Calculated properties

1. one hydrogen atom at an oxygen vacancy site in a-InGaZnO4 (cooling rate of 3 K/ps), q = -1, H–Zn = 1.56 Å, nearest O at 2.57 Å from H: r²SCAN (remark: a learned potential made the glass; this method's wavenumbers just missed their lab check) highest H vibrational frequency in the harmonic approximation 1747 cm⁻¹, Bader charge of the hydrogen atom -0.40 e